DFT results

Calculations on Sc4As3S (Cmmm) (on the lattice of Sc4P3S) with r²SCAN yield a computed E_g of 0.0 eV.